DFT results

1. Sr2Cu2ThS5 (space group C2/m), (10-1) surface: DFT-r2SCAN ionization potential 5.13 eV